- LiGe2N3 in Cc: r²SCAN net magnetic moment μ 0.00 μB/atom
- SiO2 in C2221: r²SCAN0 net magnetic moment μ 0.00 μB/atom
- V6SeS11 in Pmn21: r²SCAN+rVV10 net magnetic moment μ 0.00 μB/atom
- CdCsAs in P4/nmm: r²SCAN+rVV10 net magnetic moment μ 0.00 μB/atom
- InNaF4 in P3: r²SCAN net magnetic moment μ 0.00 μB/atom
- MnMg2N2 in C2/m: r²SCAN net magnetic moment μ 0.00 μB/atom
- Al5Cu2Ni7 in R-3m: GGA-PBE net magnetic moment μ 0.00 μB/atom
- YTlS2 in P63/mmc: HSE net magnetic moment μ 0.00 μB/atom
- ScP3O9 in R32: r²SCAN net magnetic moment μ 0.00 μB/atom
- NiVO6H6 in P1: r²SCAN+U+rVV10 net magnetic moment μ 0.00 μB/atom
- rutile ReO2: r²SCAN net magnetic moment μ 0.00 μB/atom
- PbCs2Br4Cl2 in I4/mmm: r²SCAN+rVV10 net magnetic moment μ 0.00 μB/atom